1. an N vacancy near the interface of Si3N4 on the polar faces of Al0.25Ga0.75N, 1.2 Å into the amorphous Si3N4 from interface 1, the metal face, (0001), of Al0.25Ga0.75N against Si3N4, at a site bonded to 1 Ga + 2 Si: TASK (remark: one site in one model; one charge is only metastable; the glass itself may hold the carrier; the same calculation in HSE06 missed its lab check) thermodynamic charge transition level ε(+3/+1) referenced to the Al0.25Ga0.75N valence band maximum 0.48 eV, thermodynamic charge transition level ε(+2/+1) referenced to the Al0.25Ga0.75N valence band maximum 0.15 eV